Computed values

| crystal | symmetry | system | functional | remark | isotropic component of the ⁹¹Zr hyperfine tensor [MHz] |
|---|---|---|---|---|---|
| monoclinic ZrO2 | P2_1/c, No. 14 | H–H complex (H_i–H_i), charge +1, spin 1/2, about C1 symmetry, nucleus: Zr with 7 O at 2.13 to 2.25 Å and 1 H at 2.39 Å, with the most spin | r²SCAN on HSE06 geometries | hardly checked against measurements for such a metal; this charge is never the stable one; much of the isotropic part may be the PAW potential's error; the isotropic part is numerically unsure by about 3 MHz; the orbital term is left out, and may be large; the isotropic part lacks core polarization; in a test radical the isotropic part was over 25% off the all-electron value | 48.4 |